[r2SCAN+D3(BJ)] monoclinic Sc2SbAsSe4Te2 (space group No. 6): mh* (harmonic average over directions) = 0.238 m_e, formation energy referenced to the R3m phases of ScSbSe2Te and ScAsSe2Te = -0.864 meV/atom
[rev-vdW-DF2] monoclinic In4TeSeS2 (space group No. 6): mh* (harmonic average over directions) = 0.143 m_e
[PBE] Ca4Zr4S11O (space group P1): mh* (harmonic average over directions) = 0.682 m_e, formation energy referenced to the Pnma phases of CaZrO3 and CaZrS3 = 34.03 meV/atom
[LDA (VWN)] 2H-tungsten ditelluride (space group No. 194), freestanding sheet, 4 layers (remark: doubtful): mh* (harmonic average over directions) = 0.419 m_e
[r2SCAN] monoclinic MgCdSn2Si4O12 (space group No. 5): mh* (harmonic average over directions) = 1.403 m_e, formation energy referenced to the C2/c phases of CdSnSi2O6 and MgSnSi2O6 = 7.163 meV/atom
[rSCAN] monoclinic Sn2Ge2S3Te (space group No. 6): mh* (harmonic average over directions) = 0.602 m_e
[PBE] tetragonal Sr3CaHg2Sn2 (space group No. 115) (remark: doubtful: the gap is so narrow that the bands may be inverted): mh* (harmonic average over directions) = 0.059 m_e
[PBEsol] Y4AlGaN6 (space group R3): mh* (harmonic average over directions) = 0.932 m_e, formation energy referenced to the R3 phases of Y2AlN3 and Y2GaN3 = 3.908 meV/atom
[PBE+D3(BJ)] monoclinic Bi4SeS5 (space group No. 6): mh* (harmonic average over directions) = 0.293 m_e, G_Hill = 23.60 GPa, polycrystalline Young's modulus (Hill) = 58.42 GPa, highest phonon frequency at q = 0 for the cell used in the calculation = 255.2 cm-1, formation energy referenced to the R-3m phases of Bi2Se3 and Bi2S3 = -2.860 meV/atom
[PBE+D3(BJ)] monoclinic AgP2SbSe6 (space group No. 5), freestanding sheet, 1 layer: mh* (harmonic average over directions) = 0.899 m_e
[PBE] SnSi4C5 (space group Cm): mh* (harmonic average over directions) = 0.632 m_e
[r2SCAN] rhombohedral GeSb2Se4 (space group No. 160): mh* (harmonic average over directions) = 0.153 m_e
[BLYP] HfZrW2N4O4 (space group Cm): mh* (harmonic average over directions) = 1.881 m_e
[PBE] monoclinic Zn6SSe5 (space group No. 8): mh* (harmonic average over directions) = 0.242 m_e, G_Hill = 28.12 GPa, polycrystalline Young's modulus (Hill) = 72.73 GPa, Poisson's ratio from the Hill-averaged bulk and shear moduli = 0.293, longitudinal sound speed in the polycrystalline material = 4.418 km s⁻¹
[PBEsol] rhombohedral In2AlGaO6 (space group No. 146): mh* (harmonic average over directions) = 1.665 m_e, G_Hill = 86.71 GPa, polycrystalline Young's modulus (Hill) = 223.9 GPa, c11 = 348.1 GPa, c12 = 157.2 GPa, c13 = 99.29 GPa
[PBEsol] Ga2HfMoO8 (space group Cm) (remark: doubtful): mh* (harmonic average over directions) = 3.804 m_e